Computed values

[MS1] Zr₂Ti₅N₇ (R-3m, rhombohedral): electronic DOS in a window of about ±0.4 eV centered on the Fermi energy = 0.386 states/eV per atom